| formula | system | functional | remark | infrared intensity (per cell, field normal to the surface) [km/mol] |
|---|---|---|---|---|
| Si(100)-(2×1), with one H on each dimer atom | band of the rock of CH2 bonded to C and N (mixed with the rock of CH3 bonded to C; 6 modes per cell) at the reacting site after the step Si-H* + Hf(NEt2)4 → Si-Hf(NEt2)3* + HNEt2, 1.2 nm² cell | rev-vdW-DF2 | not checked against measurements; the product may have lower forms | 1.6 |
| hydroxylated m-HfO2(001) (7.6 μ-OH per nm²) | band of the antisymmetric Hf-O stretch of OH bonded to two Hf (one mode per cell) at the reacting site after the step O-H* + O-MoO2Cl* → (O)2MoO2* + HCl (earlier: MoO2Cl2 binds at O-H and loses Cl as HCl), A_cell = 1.1 nm² | rev-vdW-DF2 | not checked against measurements; the product may have lower forms; less sure, as it couples to atoms that were held | 0.7 |